Mg4HfTiO8 (space group P2221), neutral Mg vacancy (site 2 of 3), 28-atom cell, from the pure elements
functional: PBEsol
remark: doubtful: the cell isn't fully relaxed
defect formation energy: 8.8 eV

ZrNbCN (space group R3m), neutral Nb vacancy, 28-atom cell, from the pure elements
functional: PET-OMat-S (machine-learned potential)
defect formation energy: 3.3 eV

Sn3GeO8 (space group Cmmm), neutral O vacancy (site 3 of 3), 24-atom cell, from the pure elements
functional: MACE-MPA-0 (machine-learned potential)
defect formation energy: 4.4 eV

Zn6SSe5 (space group P3m1), neutral Se vacancy (site 2 of 5), 36-atom cell, from the pure elements
functional: PBE
remark: doubtful: it includes the strain energy of another functional's geometry
defect formation energy: 2.8 eV

ordered MoSe1.75Te0.25 (space group Pm), neutral molybdenum vacancy defect (Vac_{Mo}) (site 2 of 4), 24-atom cell, from the pure elements
functional: LDA
remark: doubtful: it includes the strain energy of another functional's geometry
defect formation energy: 4.8 eV

intermetallic Au3Cu (space group Pm-3m), neutral copper vacancy defect (Vac_{Cu}), 32-atom cell, Au-rich
functional: r²SCAN
defect formation energy: 0.2 eV

Cd2PCl (space group R3m), neutral cadmium on the phosphorus site (Cd_{P}), 28-atom cell, from the pure elements
functional: PBE
remark: doubtful: it includes the strain energy of another functional's geometry
defect formation energy: 1.4 eV

Ga3PAsSb (space group Imm2), neutral Ga vacancy (next to 2 As and 2 P), 30-atom cell, from the pure elements
functional: LDA
remark: doubtful: it includes the strain energy of another functional's geometry
defect formation energy: 3.2 eV

ZrGa2-type TiAl2, neutral titanium vacancy defect (Vac_{Ti}), 36-atom cell, Ti-rich
functional: LDA
remark: doubtful: it includes the strain energy of another functional's geometry
defect formation energy: 2.3 eV

palladium nickel silicide (PdNiSi) (space group P31m), neutral silicon on the nickel site (Si_{Ni}), 27-atom cell, from the pure elements
functional: MACE-MPA-0 (machine-learned potential)
defect formation energy: 2.1 eV

ordered Zn0.5Cd0.5Ga0.5Al1.5O4 (space group R3m), neutral fluorine interstitial defect (F_{i}), 28-atom cell, from the pure elements
functional: r²SCAN
defect formation energy: 1.3 eV

Ti3VSi2C2 (space group P3m1), neutral titanium vacancy defect (Va_{Ti}) (site 2 of 3), 32-atom cell, from the pure elements
functional: SevenNet-l3i5 (machine-learned potential)
defect formation energy: 4.3 eV

double perovskite Sr2AlTaO6 (space group Fm-3m), neutral Al-on-Ta antisite, 40-atom cell, from the pure elements
functional: SevenNet-l3i5 (machine-learned potential)
defect formation energy: 4.8 eV

ZrTiN2 (space group R-3m), neutral Zr-on-Ti antisite, 28-atom cell, from the pure elements
functional: PET-MAD-S 1.6 (machine-learned potential)
defect formation energy: 0.1 eV

ordered Ga0.5Al0.5P (space group R3m), neutral native gallium interstitial (Ga_{i}), 28-atom cell, from the pure elements
functional: LDA
remark: doubtful: it includes the strain energy of another functional's geometry
defect formation energy: 2.9 eV

diamond cubic silicon, neutral hydrogen interstitial defect (H_{i}), 32-atom cell, from the pure elements
functional: rev-vdW-DF2
remark: doubtful: it includes the strain energy of another functional's geometry
defect formation energy: 1.6 eV